First-principles data

1. monoclinic BaBiO3 [C2/m]: r2SCAN meta-GGA effective hole mass parallel to b 0.49 m0, hole mass 2° off the c-axis 0.49 m0, effective mass of holes at 2° to the bc-plane normal 2.6 m0
2. K3BS3 [P21/c]: r2SCAN+rVV10 valence-band hole effective mass at an angle of 14° to the reciprocal axis c* 1.2 m0, hole effective mass m$_{h}$* at 14° from [100] 7.1 m0, effective hole mass parallel to b 9.2 m0
3. Na$_{6}$BrCl$_{5}$ [C2/m]: r2SCAN meta-GGA effective mass of holes at 19° to the bc-plane normal 2.6 m0, hole mass 19° off the c-axis 5.4 m0, effective hole mass parallel to b 7.0 m0
4. SrNi$_{2}$(AsO$_{4}$)$_{2}$ [R$\bar{3}$]: r2SCAN+U m$_{h}$* (ab plane) 8.6 m0, c-axis hole mass m$_{h}$,c 5.0 m0